Calculated properties

crystal & space group & system & method & surface energy [J/m²] \\
\hline
Pd3Te & I-4 & (110) surface, 14.4 Å film & DFT (PBEsol) & 0.71 \\
(10-11)-oriented PtAu₈Ag₆ surface & No. 148 & 11.7 Å thick & r2SCAN meta-GGA & 0.97 \\